DFT results

Task: estimate the LDA result for Cs$_{2}$Al$_{2}$P$_{2}$S [C2/m].
Answer: formation enthalpy -0.88 eV atom⁻¹

Q: What does HSE06 give for HgZn$_{3}$Se$_{2}$Te$_{2}$ [R3m] (uniaxial strain ∥ [1$\bar{1}$00]: +2%)?
A: The theoretical energy band gap is 0.43 eV.

Q: What does PBEsol give for Li$_{2}$Ge$_{4}$Sb$_{5}$As [Cm]?
A: The formation enthalpy is -0.01 eV atom⁻¹.

Q: What does PBEsol give for Hf$_{2}$Sn [P6$_{3}$/mmc] (remark: without LO-TO splitting)?
A: The highest optical phonon frequency at Γ is 185 cm-1.

Q: What does r2SCAN give for P [R-3m]?
A: The theoretical smallest direct gap is 3.539 eV.
In experiments on P (black phosphorus, Cmce), the band gap is 0.3 eV (bulk).

Task: estimate the PBEsol result for KCuO [I4/mmm] (+1.5% biaxial strain in the (001) plane).
Answer: lowest optical-branch frequency at the BZ center (negative for an imaginary mode) 62.37 cm-1

Task: estimate the MACE-MPA-0 (machine-learned potential) result for Y$_{3}$Ag$_{4}$InTe$_{8}$ [C2/m] (remark: doubtful).
Answer: compression modulus 29 GPa

Q: What does PBEsol give for BeAg2SnTe2Se2 [No. 5]?
A: The theoretical energy band gap is 0.24 eV.